Calculations on Al₄CoNi₃ in P4/mmm, #123 with r²SCAN yield a Drude plasma energy ħΩ_p of 5.53 eV, a root-mean-square Fermi velocity of 6.00 ×10⁵ m/s, a ρ_0λ product of 10.1 ×10⁻¹⁶ Ω m², a minimum plasma frequency of 3.64 eV, a largest principal plasma frequency of 6.26 eV and a ρ_0λ along the best axis of 7.92 ×10⁻¹⁶ Ω m².

With r²SCAN, we obtain for NaPuO2 in C2/c a conduction-band density-of-states effective mass of 4.8 m₀, an effective density of states in the conduction band at 300 K of 2.7e+20 per cm³, a gap to the next-higher conduction band in the same spin channel of 0.00 eV, a separation between the spin-up and spin-down conduction band minima of 0.44 eV, a hole mass of 7.1 m₀ and a valence band DOS mass of 5.4 m₀.

With r²SCAN+rVV10 shifted to the HSE06 gap, we obtain for C₁₄H₈Cl₂N₄O₂ in C2/m, #12 a refractive index along the b axis at 589 nm of 1.64, a principal index of refraction at λ = 589 nm with vibration direction 19° from c of 1.82 and an index of refraction at 589 nm along a principal axis tilted 21° from a of 1.97.

With r²SCAN+rVV10, we obtain for Ag₂Cl₆K₂Sr in C2/m, #12 an effective mass of electrons at an angle of 8° to the normal of the (100) plane of 0.44 m₀, a conduction-band effective mass along b of 0.51 m₀ and an effective electron mass at 8° to the c direction of 0.60 m₀.